| compound | space group | case | theory | remark | energy of formation [eV] |
|---|---|---|---|---|---|
| tetragonal SrAuP | No. 119 | point defect P_Au×, 30-site supercell, all Δμ = 0 relative to the elemental phases | vdW-DF2 | doubtful: it includes the strain energy of another functional's geometry | 0.60 |
| tetragonal Ca2Ir2GeSi | No. 99 | point defect Vac_Ge×, 24-site supercell, all Δμ = 0 relative to the elemental phases | DFT-r2SCAN | - | 2.77 |
| BaPdSn | P213 | neutral Pd vacancy, 24-atom cell, from the pure elements | PET-MAD-S 1.6 (machine-learned potential) | - | 1.21 |
| Hf5S5Se3Te2 | Cm | neutral Se-on-Te antisite (site 1 of 2), 30-atom cell, from the pure elements | DFT-r2SCAN | doubtful: it includes the strain energy of another functional's geometry | -0.96 |
| ordered Sb2S0.5Te2.5 | - | point defect Vac_Te× (site 5 of 5) in a sheet, 20-site supercell, all Δμ = 0 relative to the elemental phases | DFT-PBEsol | - | 1.19 |
| RhCu2Zn5 | C2/m | neutral Zn vacancy (next to 4 Rh and 8 Zn), 32-atom cell, from the pure elements | DFT-HSE06 | doubtful: it includes the strain energy of another functional's geometry | 0.71 |
| rhombohedral RhPt3Sb8 | No. 148 | point defect Vac_Pt×, 24-site supercell, all Δμ = 0 relative to the elemental phases | DFT-PBEsol | - | 3.20 |
| triclinic InGa5Al2Sb8 | No. 1 | point defect Vac_Sb× (site 2 of 8), 32-site supercell, all Δμ = 0 relative to the elemental phases | DFT-PBEsol | - | 2.17 |
| Hf4C3Ge | P63/mmc | neutral Hf vacancy (6-fold site), 48-atom cell, from the pure elements | DFT (LDA) | doubtful: it includes the strain energy of another functional's geometry | 8.86 |
| tetragonal Rh4Zn2SnSi | No. 123 | point defect C_i×, 32-site supercell, all Δμ = 0 relative to the elemental phases | r2SCAN+SOC | - | 2.30 |
| MgHg2Zn2Te5 | Cm | neutral Zn-on-Hg antisite (site 1 of 2), 30-atom cell, from the pure elements | DFT-r2SCAN | - | -0.78 |
| Hf6Zr2C3N5 | Cm | neutral N vacancy (site 1 of 5), 48-atom cell, from the pure elements | DFT-PBEsol | - | 3.43 |
| rhombohedral Y8CP3S4 | No. 166 | point defect Y_i×, 32-site supercell, all Δμ = 0 relative to the elemental phases | DFT-HSE06 | doubtful: it includes the strain energy of another functional's geometry | 5.41 |
| rhombohedral Ba2LaNbO6 | No. 148 | point defect Nb_Ba×, 30-site supercell, all Δμ = 0 relative to the elemental phases | DFT-r2SCAN | - | 4.62 |
| tetragonal Y5BSe4 | No. 87 | point defect Vac_B×, 40-site supercell, all Δμ = 0 relative to the elemental phases | DFT-PBEsol | - | 1.08 |
| rhombohedral NaSr3Be3B3O9F4 | No. 160 | point defect F_i×, 46-site supercell, all Δμ = 0 relative to the elemental phases | DFT-r2SCAN | - | -0.60 |
| tetragonal Pt2CuZn | No. 139 | point defect Zn_Pt×, 32-site supercell, all Δμ = 0 relative to the elemental phases | DFT-HSE06 | doubtful: it includes the strain energy of another functional's geometry | -0.12 |
| Ba2Ga3Si | Fmmm | neutral Ga-on-Si antisite, 24-atom cell, from the pure elements | r2SCAN+D4+SOC | - | 0.12 |
| orthorhombic Sc4Sb3Te | No. 65 | point defect B_i×, 32-site supercell, all Δμ = 0 relative to the elemental phases | PET-MAD-S 1.6 (machine-learned potential) | - | 2.31 |
| rhombohedral In7P5Sb2 | No. 160 | point defect Vac_P× (site 5 of 5), 42-site supercell, all Δμ = 0 relative to the elemental phases | DFT (LDA) | doubtful: it includes the strain energy of another functional's geometry | 2.06 |
| monoclinic Sc3ZrO | No. 8 | point defect Vac_Zr× (12-fold site), 30-site supercell, all Δμ = 0 relative to the elemental phases | r2SCAN+SOC | doubtful: it includes the strain energy of another functional's geometry | 2.23 |
| tetragonal V3Pd2 | No. 139 | point defect O_i×, 25-site supercell, all Δμ = 0 relative to the elemental phases | DFT-PBEsol | - | -0.36 |
| rhombohedral CsSrBr3 | No. 148 | point defect Vac_Br×, 30-site supercell, all Δμ = 0 relative to the elemental phases | DFT-r2SCAN | - | 4.44 |
| hexagonal Na3Ca3InP4 | No. 186 | point defect Vac_Ca×, 44-site supercell, all Δμ = 0 relative to the elemental phases | DFT-PBEsol | - | 4.01 |